Simulation summary

According to DFT (r2SCAN), a helium interstitial defect in Al₃O₃N (R3̄m) (remark: in a cell of 14 atoms) has a binding energy for single-He insertion of -1.71 eV and a relaxation volume Ω_rel of an interstitial helium atom of 3.0 Å³.

According to DFT (r2SCAN), interstitial He in Pb2ZrTiO6 (P4mm) has a binding energy for single-He insertion of -1.37 eV, a relaxation volume Ω_rel of an interstitial helium atom of 6.6 Å³ and a M_tot(host cell + one He atom) − M_tot(host cell) of 0.00 μB.

According to DFT (r2SCAN), a helium interstitial defect in pyrochlore Y₂Mn₂O₇ has a binding energy for single-He insertion of -1.46 eV, a relaxation volume Ω_rel of an interstitial helium atom of 2.8 Å³ and a M_tot(host cell + one He atom) − M_tot(host cell) of 0.00 μB.

At the DFT (r2SCAN) level, a helium interstitial defect in CaLa₂CoO₆ (R3̄) shows a binding energy for single-He insertion of -1.44 eV, a relaxation volume Ω_rel of an interstitial helium atom of 4.5 Å³ and a M_tot(host cell + one He atom) − M_tot(host cell) of 0.00 μB.

At the DFT (r2SCAN) level, a helium interstitial defect in NaPrSe₂ (R3̄m) (remark: 4f moments left out) shows a binding energy for single-He insertion of -0.75 eV, a relaxation volume Ω_rel of an interstitial helium atom of 12.3 Å³ and a M_tot(host cell + one He atom) − M_tot(host cell) of 0.00 μB.

According to DFT (r2SCAN), a helium interstitial defect in Sc₂Rh₆P (Fm3̄m) has a binding energy for single-He insertion of -3.18 eV, a relaxation volume Ω_rel of an interstitial helium atom of 8.0 Å³ and a M_tot(host cell + one He atom) − M_tot(host cell) of 0.00 μB.

At the r2SCAN+rVV10 level, a helium interstitial defect in HgBiAs (P3m1) shows a binding energy for single-He insertion of -0.82 eV, a relaxation volume Ω_rel of an interstitial helium atom of 19.3 Å³ and a M_tot(host cell + one He atom) − M_tot(host cell) of 0.00 μB.

At the DFT (r2SCAN) level, a helium interstitial defect in TaVSi₄ (P2) shows a binding energy for single-He insertion of -4.95 eV, a relaxation volume Ω_rel of an interstitial helium atom of 8.4 Å³ and a M_tot(host cell + one He atom) − M_tot(host cell) of 0.00 μB.

According to DFT (r2SCAN), a helium interstitial defect in NiRu₃As₆P₂ (P2/m) (remark: in a cell of 24 atoms) has a binding energy for single-He insertion of -2.60 eV and a relaxation volume Ω_rel of an interstitial helium atom of 6.8 Å³.

At the DFT (r2SCAN) level, a helium interstitial defect in ScIrO₄ (P2₁/c) shows a binding energy for single-He insertion of -1.26 eV, a relaxation volume Ω_rel of an interstitial helium atom of 2.6 Å³ and a M_tot(host cell + one He atom) − M_tot(host cell) of 0.00 μB.

At the DFT (r2SCAN) level, a helium interstitial defect in Sc₃Ge₄ (Cmcm) shows a binding energy for single-He insertion of -2.19 eV, a relaxation volume Ω_rel of an interstitial helium atom of 7.6 Å³ and a M_tot(host cell + one He atom) − M_tot(host cell) of 0.00 μB.

At the DFT (r2SCAN) level, a helium interstitial defect in Ti₈GeSi₇ (P1̄) shows a binding energy for single-He insertion of -3.78 eV, a relaxation volume Ω_rel of an interstitial helium atom of 7.3 Å³ and a M_tot(host cell + one He atom) − M_tot(host cell) of 0.00 μB.

At the DFT (r2SCAN) level, interstitial He in Nb3Te (Pm-3n) shows a binding energy for single-He insertion of -3.90 eV, a relaxation volume Ω_rel of an interstitial helium atom of 9.2 Å³ and a M_tot(host cell + one He atom) − M_tot(host cell) of 0.00 μB.

According to DFT (r2SCAN), interstitial He in GdRhTe (F-43m) has a binding energy for single-He insertion of -0.72 eV, a relaxation volume Ω_rel of an interstitial helium atom of 2.9 Å³ and a M_tot(host cell + one He atom) − M_tot(host cell) of 0.00 μB.

At the DFT (r2SCAN) level, interstitial He in Ti2CN (R-3m) shows a binding energy for single-He insertion of -4.93 eV, a relaxation volume Ω_rel of an interstitial helium atom of 6.3 Å³ and a M_tot(host cell + one He atom) − M_tot(host cell) of 0.00 μB.

At the DFT (r2SCAN) level, a helium interstitial defect in Hf₂ZrInN (Cmcm) (remark: in a cell of 20 atoms) shows a binding energy for single-He insertion of -2.79 eV and a relaxation volume Ω_rel of an interstitial helium atom of 5.6 Å³.

According to DFT (r2SCAN), a helium interstitial defect in Sc₄Bi₃Te (Cmmm) has a binding energy for single-He insertion of -1.83 eV, a relaxation volume Ω_rel of an interstitial helium atom of 10.9 Å³ and a M_tot(host cell + one He atom) − M_tot(host cell) of 0.00 μB.

At the DFT (r2SCAN) level, a helium interstitial defect in V₅Al₂C₃ (R3̄m) (remark: in a cell of 30 atoms) shows a binding energy for single-He insertion of -4.08 eV and a relaxation volume Ω_rel of an interstitial helium atom of 7.2 Å³.

According to DFT (r2SCAN), a helium interstitial defect in Rh₂SnGe (P2₁/c) has a binding energy for single-He insertion of -2.46 eV.

According to DFT (r2SCAN), a helium interstitial defect in indium mononitride has a binding energy for single-He insertion of -1.15 eV, a relaxation volume Ω_rel of an interstitial helium atom of 2.9 Å³ and a M_tot(host cell + one He atom) − M_tot(host cell) of 0.00 μB.

At the DFT (r2SCAN) level, a helium interstitial defect in tetragonal diplatinum silicide shows a binding energy for single-He insertion of -1.97 eV, a relaxation volume Ω_rel of an interstitial helium atom of 3.2 Å³ and a M_tot(host cell + one He atom) − M_tot(host cell) of 0.00 μB.

At the DFT (r2SCAN) level, interstitial He in La2C2Se (C2/c) shows a binding energy for single-He insertion of -1.04 eV, a relaxation volume Ω_rel of an interstitial helium atom of 6.5 Å³ and a M_tot(host cell + one He atom) − M_tot(host cell) of 0.00 μB.

At the DFT (r2SCAN) level, a helium interstitial defect in AlGe (P1̄) shows a binding energy for single-He insertion of -1.00 eV, a relaxation volume Ω_rel of an interstitial helium atom of 6.4 Å³ and a M_tot(host cell + one He atom) − M_tot(host cell) of 0.00 μB.

According to DFT (r2SCAN), a helium interstitial defect in Ti₅O₂ (C2/c) has a binding energy for single-He insertion of -2.87 eV, a relaxation volume Ω_rel of an interstitial helium atom of 4.7 Å³ and a M_tot(host cell + one He atom) − M_tot(host cell) of 0.00 μB.